[DFT-r2SCAN] Mg5Ag4Al4 in No. 87: wavelength of the dip in reflectivity = 610 nm, R at the reflectance dip = 75 %
[r2SCAN+rVV10] Ni2PtS6 in No. 12: E_coh with spin-orbit coupling = 4.09 eV per atom
[DFT-r2SCAN] Hf2AuZn in No. 123: unsigned on-site spin magnetic moment (Hf, w/ SOC) = 0.35 μ_B, spin contribution to the total magnetic moment with SOC = 1.17 μB per formula unit
[DFT-r2SCAN] Gd4Al4O11 in No. 6: magnetic moment = 0.00 μB/atom
[r2SCAN+rVV10] AgMn2GeTe4 in No. 121: site-projected magnetic moment of Mn = 4.31 μ_B, site-projected magnetic moment of Ge = -0.04 μ_B, site-projected magnetic moment of Te = -0.05 μ_B
[r2SCAN shifted to the HSE06 gap] wurtz-stannite Li2CdSnS4: n∞ = 2.17, electronic part of the relative permittivity (εel) = 4.69, refractive index n (λ = 589 nm) = 2.27, optical anisotropy Δn in the long-wavelength limit = 0.012, optical anisotropy Δn (589 nm) = 0.015, Abbe coefficient = 14
[DFT-r2SCAN] CaRu2Zn2B in No. 123: EFG Vzz (B) = 1.89 ×10²¹ V/m², asymmetry parameter of the electric field gradient at B = 0.00, unsigned quadrupole coupling constant (QCC) of B = 1.85 MHz, highest B NQR frequency = 0.926 MHz
[DFT-r2SCAN] La2Pt4Sn3Sb in No. 115: volumetric mass density = 11.1 g/cm^3
[r2SCAN+rVV10] GaTe in No. 12: electron effective mass m* = 0.37 m_e
[DFT-r2SCAN] SrMg2Au2 in No. 123: avg. Bader vol. (Sr) = 19.8 Å^3, avg. Bader vol. (Mg) = 9.8 Å^3, avg. Bader vol. (Au) = 39.6 Å^3
[r2SCAN+rVV10] NaTl2PaSe4 in No. 10: energy separation between the two highest valence bands = 0.66 eV
[r2SCAN+rVV10] CrO3 in No. 40: 11 component of the elastic stiffness tensor in Voigt notation = 110 GPa, 12 component of the elastic stiffness tensor in Voigt notation = 12.0 GPa, 13 component of the elastic stiffness tensor in Voigt notation = 9.6 GPa, 22 component of the elastic stiffness tensor in Voigt notation = 24.2 GPa, 23 component of the elastic stiffness tensor in Voigt notation = 14.0 GPa, 33 component of the elastic stiffness tensor in Voigt notation = 30.4 GPa
[DFT-r2SCAN] Y2AgC in No. 11: bare plasma frequency ωpl = 3.37 eV, √⟨v_F²⟩ = 4.31 ×10⁵ m/s, product of resistivity and mean free path = 20.3 ×10⁻¹⁶ Ω m², ħω_p,min = 2.46 eV, largest principal plasma frequency = 3.85 eV, figure of merit ρλ along the optimal transport axis = 16.3 ×10⁻¹⁶ Ω m²
[r2SCAN+rVV10] BaDy2Se4 in Pnma: electron effective mass m* = 0.47 m_e
[DFT-HSE06] C24H31KN4O16 in No. 2: calculated direct band gap = 3.25 eV, calculated E_gap with SO coupling = 3.25 eV
[DFT-r2SCAN] NaCrNpO6 in No. 15: electron effective mass me* along the b direction = 43 m_e
[DFT-r2SCAN] Pd5ZnSe in No. 123: EFG Vzz (Zn) = -0.41 ×10²¹ V/m², asymmetry parameter of the electric field gradient at Zn = 0.00, unsigned quadrupole coupling constant (QCC) of Zn = 1.21 MHz, highest Zn NQR frequency = 0.362 MHz, EFG Vzz (Se) = -2.14 ×10²¹ V/m², asymmetry parameter of the electric field gradient at Se = 0.00
[DFT-r2SCAN] ZnAs in Pbca: unsigned quadrupole coupling constant (QCC) of As = 122 MHz, highest As NQR frequency = 61.9 MHz
[DFT-r2SCAN] Sr2Au4ZnGa3 in No. 115: 11 component of the elastic stiffness tensor in Voigt notation = 117 GPa, 12 component of the elastic stiffness tensor in Voigt notation = 39.7 GPa, 13 component of the elastic stiffness tensor in Voigt notation = 73.0 GPa, 33 component of the elastic stiffness tensor in Voigt notation = 98.0 GPa, 44 component of the elastic stiffness tensor in Voigt notation = 25.4 GPa, 66 component of the elastic stiffness tensor in Voigt notation = 11.8 GPa
[DFT-r2SCAN] HfRh6Si4 in No. 187: bulk modulus B = 238 GPa
[DFT-r2SCAN] Pd6InSb2 in No. 189: ε″ (interband, 0.5 eV) = 38, ε″ (interband, 0.75 eV) = 50, ε″ (interband, 1 eV) = 53, ε″ (interband, 1.25 eV) = 49, ε″ (interband, 1.5 eV) = 30, ε″ (interband, 2 eV) = 18
[DFT-r2SCAN] TiTaN2 in No. 123: Ti 3d projected DOS at the Fermi level (states/eV per Ti atom) = 0.86, Ta 5d projected DOS at the Fermi level (states/eV per Ta atom) = 0.52, N 2p projected DOS at the Fermi level (states/eV per N atom) = 0.12
[DFT-r2SCAN] TiNbCu2Ge4 in No. 99: EFG Vzz (Ti) = -0.52 ×10²¹ V/m², asymmetry parameter of the electric field gradient at Ti = 0.00, unsigned quadrupole coupling constant (QCC) of Ti = 3.09 MHz, highest Ti NQR frequency = 0.663 MHz, EFG Vzz (Nb) = -2.37 ×10²¹ V/m², asymmetry parameter of the electric field gradient at Nb = 0.00
[r2SCAN+rVV10] C15H12N4O2 in P-1: calculated direct band gap = 2.95 eV
[DFT-r2SCAN] MnFeNiSn in F-43m: mean net atomic charge of Mn from Bader analysis = 0.53 e, mean net atomic charge of Fe from Bader analysis = -0.15 e, mean net atomic charge of Ni from Bader analysis = -0.48 e, mean net atomic charge of Sn from Bader analysis = 0.10 e
[DFT-r2SCAN] Y3Zn2Ga in No. 123: wavelength of the dip in reflectivity = 480 nm, R at the reflectance dip = 52 %
[DFT-r2SCAN] Sc2PdGa in No. 123: ε″ (interband, 0.5 eV) = 31, ε″ (interband, 0.75 eV) = 43, ε″ (interband, 1 eV) = 37, ε″ (interband, 1.25 eV) = 30, ε″ (interband, 1.5 eV) = 23, ε″ (interband, 2 eV) = 13
[DFT-r2SCAN] Hf3NbC4 in No. 65: 11 component of the elastic stiffness tensor in Voigt notation = 534 GPa, 12 component of the elastic stiffness tensor in Voigt notation = 115 GPa, 13 component of the elastic stiffness tensor in Voigt notation = 138 GPa, 22 component of the elastic stiffness tensor in Voigt notation = 572 GPa, 23 component of the elastic stiffness tensor in Voigt notation = 114 GPa, 33 component of the elastic stiffness tensor in Voigt notation = 535 GPa
[DFT-r2SCAN] YPtSn4 in No. 63: Y 4d projected DOS at the Fermi level (states/eV per Y atom) = 0.58, Pt 5d projected DOS at the Fermi level (states/eV per Pt atom) = 0.23, Sn 5s projected DOS at the Fermi level (states/eV per Sn atom) = 0.093, Sn 5p projected DOS at the Fermi level (states/eV per Sn atom) = 0.33
[r2SCAN+U] AcMo3(BO3)4 in No. 155: Weiss temperature θW = -79 K
[DFT-r2SCAN] KAsTeO6 in P312: electron density-of-states effective mass = 0.59 m_e, effective density of states in the conduction band at 300 K = 1.1e+19 cm^-3, E_CB2 − E_CB1 = 2.27 eV, hole effective mass = 14 m_e, DOS effective mass m*_DOS (holes) = 25 m_e, Nv at 300 K = 3.2e+21 cm^-3
[r2SCAN+rVV10] BiAsO3 in No. 14: unsigned quadrupole coupling constant (QCC) of As = 202 MHz, highest As NQR frequency = 101 MHz